First-principles data

crystal	symmetry	case	method	result
orthorhombic Mg₄CdSe₅	Cmc2₁, no. 36	-	DFT-r2SCAN	E_f -1.33 eV per atom
Ta2Ru3Pd3	Pmmm	-	DFT-r2SCAN	shear modulus of elasticity 136 GPa; modulus of elasticity in tension 349 GPa
orthorhombic La₃Ni₂Cu₃	Cmcm, no. 63	hydrogen interstitial	DFT-r2SCAN	Eb of one added H atom 0.59 eV; lattice volume expansion due to a single hydrogen interstitial 7.0 Å³; change in the cell's net magnetic moment due to a single hydrogen interstitial 0.00 Bohr magnetons
ZrTa2C2	R-3m	-	r²SCAN+rVV10	compression modulus 256 GPa